First-principles data

When a Mg vacancy in magnesium zinc selenide (MgZn₂Se₃) in Cc (in the growth that favours it most) is calculated with r²SCAN with HSE06 band edges, the defect formation enthalpy with the Fermi energy at midgap is 1.33 eV.